compound; space group; case; method; remark; result
reaction SF₅Cl(g) + e⁻ → SF₅⁺(g) + Cl⁻(g) + e⁻; -; -; r2SCAN-D4//ωB97X-D3(BJ); not checked against measurements; reaction threshold energy from thermochemistry at 0 K 8.60 eV
amorphous form of InGaZnO₄; -; "O atom (bonded to 3 In; 3.24 Å from the defect) at interstitial H (charge +1; as a hydroxyl; nearest metals In at 2.6 Å, In at 2.6 Å, In at 2.8 Å, Ga at 3.3 Å and In at 3.3 Å)"; HSE06 on r2SCAN geometries; "such values missed their lab check; a learned potential made the glass"; ¹⁷O NMR quadrupolar coupling parameter C_Q 5.13 MHz
•Ga≡N3 defect near the Al₂O₃/Al₀.₂₅Ga₀.₇₅N(0001) interface; -; 0.9 Å into the Al0.25Ga0.75N from interface 1, the Ga face, (0001), of Al0.25Ga0.75N against Al2O3, total charge 0, reaction: Ga• + H2 → Ga-H + H; HSE06; "one path at one site in one model; not checked against measurements"; ΔE‡ (forward) 0.67 eV
gaseous TiCpBr3; -; name: tribromo(cyclopentadienyl)titanium; ωB97M-V//ωB97X-D3(BJ); -; "Br 4p AO contribution to the ionized MO (vertical ionization) 59 %; C 2p AO contribution to the ionized MO (vertical ionization) 36 %; RMS radius of the vertically ionized orbital 2.5 Å"
RhCl(PF₃)₂* + AlH₂* -> Rh(PF₃)₂* + AlH₂Cl* on Al/Rh-terminated RhAl (110); -; -; RPBE//rev-vdW-DF2; "the barrier may be far too high, as the path may not begin at the reactant's lowest pose; no saddle was found on the path"; energy of the highest point on the proposed path relative to the reactants adsorbed separately 0.76 eV
α-quartz SiO₂; -; Au_Si, charge 0, spin 1/2, about C1 symmetry, nucleus: Au with 4 O at 1.88 to 1.92 Å, part of the defect, 1.88 Å from the atom with the most spin; r2SCAN on HSE06 geometries; -; N↑ − N↓ in the atom's Voronoi cell 0.278 electrons
β-Si3N4(0001) with 6.0 NH2 and 6.0 NH per nm²; -; reaction N-H* + SiH3(NSi2H6) → N-SiH2(NSi2H6)* + H2 (first ligand exchange), 1.50 nm² cell; transition-state theory on HSE06-D3(BJ)//r2SCAN+rVV10; r2SCAN+rVV10 missed its lab check on barriers; "base-10 logarithm of the rate constant (s⁻¹) at 300 °C, with the adsorbed state as the initial state 2.2; base-10 logarithm of the rate constant (s⁻¹) at 400 °C, with the adsorbed state as the initial state 3.4"
amorphous In2O3; -; "O atom (neighbours In at 2.10 Å (which has 5 O), In at 2.17 Å (5 O), In at 2.27 Å (5 O), In at 2.39 Å (6 O); 2.72 Å from the defect) at an O vacancy (charge 0; the missing O was bonded to 4 In; nearest metals In at 2.0 Å, In at 2.0 Å, In at 2.4 Å, In at 2.7 Å and In at 4.0 Å)"; r2SCAN with half a core hole; "such values missed their lab check; a learned potential made the glass; it may ionize in a larger cell"; "oxygen K-edge absorption threshold shift ΔE relative to the same atom in the absence of the defect -0.26 eV; centre-of-gravity shift of the O K-edge absorption spectrum with respect to the same atom in the defect-free cell -0.36 eV"
CH₃CH(ads) on Rh(111); -; -; optB88-vdW//rev-vdW-DF2; "the same calculation in rev-vdW-DF2 missed its lab check; some starts fell apart, so it may be short-lived"; formation energy referenced to gas-phase CH₄ and H₂ 1.18 eV
bare RuAl(110); -; "F atom (bonded to C; one of 3 alike) of intact adsorbed CF3COOH, coverage 1.00 per nm²"; PBEsol ΔSCF on r2SCAN+rVV10 geometries; its lab check passed, but had no case like this; Fermi-referenced F 1s XPS binding energy calibrated to a single measured peak 687.73 eV
GaAs; -; Nᵢ, charge 0, spin 1/2, about C2v symmetry; DD-PBE0 on HSE06 geometries; -; "spin population summed over all As atoms 0.82 electrons; spin population summed over all Ga atoms 0.11 electrons; spin population summed over all N atoms 0.07 electrons"
tetragonal (P42/nmc) phase of Hf₀.₅Zr₀.₅O₂ doped with Ca on 3.12% of cation sites, with 1.56% of the O sites vacant for charge compensation; -; clamped to the polar phase's (111) plane at +1% biaxial strain, in its own lowest orientation, one quasi-random Zr16Hf15CaO63 cell; r²SCAN; "the same calculation in r2SCAN+rVV10 missed its lab check; the tetragonal cell is distorted, and is tetragonal only on average"; "tr(ε^S)/3 (static, relative) 57.6; out-of-plane static permittivity at fixed strain, fourfold axis about 55° from the film normal 41.6; lowest principal static dielectric constant at constant strain 20.2; intermediate principal component of the static permittivity tensor (clamped) 51.5; largest principal static dielectric constant at fixed strain 101.0"
clean Si(001)-2×1, with one Ge atom in the nearest like top site that isn't bonded to the site; -; reaction PH3(g) → PH2* + H* (dissociative adsorption) at the two atoms of one dimer (bare Si and bare Si), 2.36 nm² cell; r2SCAN+rVV10; the adsorbed state is at another site; "zero-point vibrational contribution to the activation energy out of the adsorbed precursor state -0.09 eV; ΔE_ZPE of adsorption, prior to reaction 0.09 eV"
adsorbed NH layer on Sc/Si-terminated ScSi(010) (lattice constants c < a < b); -; 1.16 nm² cell; rev-vdW-DF2; the surface itself rearranges; "Φ(θ = 8.6 nm⁻²) 2.76 eV; mean net charge per adsorbate from Bader analysis, coverage 8.6 per nm² -1.35 e; Φ(θ = 10.3 nm⁻²) 2.85 eV; mean net charge per adsorbate from Bader analysis, coverage 10.3 per nm² -1.34 e"
an isolated pair of neutral Zn and Ga atoms; -; lowest electronic state found, relative to the separate atoms; scalar-relativistic LDA; not checked against measurements; "interatomic potential at 0.25 Å 9542.6 eV; interatomic potential at 0.3 Å 6254.8 eV; interatomic potential at 0.35 Å 4191.2 eV; interatomic potential at 0.4 Å 2830.6 eV; interatomic potential at 0.45 Å 1982.1 eV; interatomic potential at 0.5 Å 1437.9 eV"
aniline adsorbed on hydroxylated wurtzite ZnO(10-10), with 3.0 terminal OH, 3.0 bridging OH and 3.0 H2O per nm²; -; coverage 0.75 per nm², intact; r2SCAN+rVV10; not checked against measurements; ΔE_ads (negative means binding) -0.87 eV
gaseous TaF4(OtBu)⁻; -; doublet, anion of: (tert-butoxo)tetrafluorotantalum; ωB97X-D3(BJ); -; vibrational zero-point energy 3.638 eV
Ag(111) with 0.9 Br per nm² on its terrace; -; etch step *Ag + *Br → AgBr(g) (the Ag is an adatom, and takes Br from the terrace), 1.15 nm² cell; r2SCAN+rVV10; the saddle may be that of another motion; "silver-bromine distance in the transition-state geometry, for the bond that forms 3.57 Å; length of the shortest of 3 scissile Ag-Br bonds in the transition-state geometry 2.70 Å; length of the longest of 3 scissile Ag-Br bonds in the transition-state geometry 3.28 Å; lower bound on the imaginary-mode wavenumber of the transition state 39 1/cm"
CH₃C(N)NC(CH₂)CH₂O(a) → CH₃C(N)NC(CH₂)CHO(a) + H(a) on the Cu(111) facet; -; -; harmonic transition-state theory on r2SCAN+rVV10//rev-vdW-DF2; the same calculation in rev-vdW-DF2 missed its lab check on barriers; "log10 of the forward rate constant in s⁻¹ at 200 °C 5.3; log10 of the forward rate constant in s⁻¹ at 300 °C 6.7; log10 of the forward rate constant in s⁻¹ at 400 °C 7.7; log10 of the reverse rate constant in s⁻¹ at 300 °C, per site at unit coverages 8.2"
CH₃C(CH₂)CH₃ on Si-terminated tetragonal WSi₂(112); -; -; RPBE//rev-vdW-DF2; the same calculation in rev-vdW-DF2 missed its lab check; "binding energy to the surface (negative if bound) -0.29 eV; formation energy referenced to gas-phase CH₄ and H₂ 3.38 eV"
gas-phase reaction Al(NEt2)3 → AlH(NEt2)2 + EtN=CHMe; -; -; PBE0-D3(BJ); not checked against measurements; "heat of reaction at 298 K (ΔH, negative if exothermic) 152.3 kJ/mol; entropy of reaction at 298 K and 1 bar 199 J/(mol K)"
amorphous Si₂N₂O network; -; one He atom, at one cell's bottleneck, in a ring of 7 Si, 6 N and 1 O atoms, centred 1.91 Å from the nearest atom of the undisturbed glass, closest contact He to O 2.04 Å; r2SCAN+rVV10; "not checked against measurements; a learned potential made the glass"; "permeation barrier (highest point on the lowest-barrier path through the glass, relative to the free gas) 0.93 eV; activation energy for diffusion, from the most stable site to the top of the easiest path through the glass 0.85 eV; permeation-barrier zero-point correction ΔE_ZPE 0.08 eV"
cubic BAs; F-43m; C on B's site, neutral, 1 unpaired electron, 1e20 defects/cm³; r2SCAN + T-matrix and Boltzmann transport; "this method missed its lab check; leaves out scattering by the defect's spin or reorientation; rough, as its electronic state depends on the k-points; sensitive to a small gap between the defect's levels"; "average phonon-defect scattering rate at 1.5 THz 0.17 ns⁻¹; average phonon-defect scattering rate at 2 THz 0.57 ns⁻¹; average phonon-defect scattering rate at 3 THz 3.9 ns⁻¹; average phonon-defect scattering rate at 4 THz 21 ns⁻¹; average phonon-defect scattering rate at 6 THz 33 ns⁻¹; average phonon-defect scattering rate at 8 THz 35 ns⁻¹"
SiBr3I adsorbed on Si-terminated C54-TiSi2(111); -; -; rev-vdW-DF2; this method missed its lab check on binding energies; "Gibbs adsorption energy within the harmonic approximation at 200 °C and 10 Pa 0.79 eV; Gibbs adsorption energy within the harmonic approximation at 300 °C and 10 Pa 1.05 eV; Gibbs adsorption energy within the harmonic approximation at 400 °C and 10 Pa 1.31 eV"
amorphous indium zinc oxide with an atomic In:Zn ratio of 5:1; -; "O atom (bonded to 3 In and 1 Zn; to 4 In without the defect; 3.46 Å from the defect) at an O vacancy (charge 0; the missing O was bonded to 4 In; nearest metals In at 1.8 Å, In at 2.0 Å, In at 2.8 Å, In at 2.8 Å and In at 3.7 Å)"; LAK on r2SCAN geometries; "such values missed their lab check; a learned potential made the glass; the structure isn't a minimum in HSE06; it may ionize in a larger cell; includes a lasting rearrangement of the glass"; ¹⁷O NMR quadrupolar coupling parameter C_Q 3.01 MHz
pristine (0001) facet of hexagonal-phase La₂O₃; -; "O atom (in CH3O; bonded to C, and to 3 La of the surface; accepting an H bond from O) of reacted MeOH (split into CH3O (on La) and H (on La and O)), coverage 0.83 per nm²"; r2SCAN on r2SCAN+rVV10 geometries; other products may be lower; Bader atomic charge q(O) in the electronic ground state -1.27 e
the aqueous oxidation of the Ge-Si bond of GeHF2-SiH3 (a cluster model of SiGe) by peracetic acid; -; 3 further explicit waters, etchant at 1 mol/L, multistep oxidation; PBE0-D3(BJ)/SMD//B3LYP-D4; this method missed its lab check; "Gibbs free energy of the reactant complex relative to the separated reactants at 25 °C 23.3 kJ/mol; relative Gibbs energy of the intermediate (bond unbroken, 25 °C, separated reactants = 0) 65.5 kJ/mol; Gibbs energy of the second transition state relative to the separated reactants (2 Ge-O bonds form, Ge-Si breaks, O-O breaks and 2 H transfers, 25 °C) 76.3 kJ/mol; G_rel of the product complex (25 °C, reference: infinitely separated reactants) -417.9 kJ/mol"
Ti_Ni at the Σ5 (310)[001] STGB of CsCl-type NiAl; -; one solute atom per 0.78 nm²; RPBE; not checked against measurements; change in ideal work of separation per segregant atom, Rice-Wang thermodynamic model, segregant remaining at its as-fractured site (negative if embrittling) 0.62 eV
the aqueous cleavage of the In-O bond of In(OH)2(H2O)-OIn(OH)2(H2O) (a cluster model of In2O3) by NH2OH (by its O); -; 3 further explicit waters, etchant at 1 mol/L, a path on which the metal first binds the new group; PBE0-D3(BJ)/SMD//B3LYP-D4; "this method missed its lab check; in ωB97M-V/SMD it lies below a neighboring minimum, so is no barrier from that side; includes the metal's uptake of water; the metal may hold too few waters; forms with a further bridge, which can be much lower, were left out"; G(TS2) − G(separated reactants) for H transfer at 25 °C -29.8 kJ/mol
bare Mo(110); -; "C atom (bonded to H, 2 C and Hf; one of 5 alike) of intact adsorbed HfCp(NMe2)3, coverage 0.89 per nm²"; r2SCAN ΔSCF on r2SCAN+rVV10 geometries; "not checked against measurements; the hole is probably overscreened in this small cell; a charge-transfer final state, so the main line may lie higher"; "core-level C 1s binding-energy shift (relative to C bonded to H, 2 C and Hf in gaseous HfCp(NMe2)3, after adding the adsorbate-free surface's work function) 0.04 eV; final-state (screening) part of the C 1s shift (relative to C bonded to H, 2 C and Hf in gaseous HfCp(NMe2)3, after adding the adsorbate-free surface's work function) -1.69 eV"
gas-phase dissociation MoO2MeCl → MoO2Me + Cl; -; -; CCSD(T)//ωB97X-D3(BJ); "not checked against measurements; some of this molecule's thresholds have a large triples correction"; bond dissociation energy at 0 K 4.55 eV
the gas-phase dissociative ionization e⁻ + isoprene → CH2CHC(CH2)2⁺ (rearranged) + H + 2 e⁻; -; parent molecule: 2-methyl-1,3-butadiene; PBE0-D3(BJ)//ωB97X-D3(BJ); -; reaction threshold energy from thermochemistry at 0 K 11.51 eV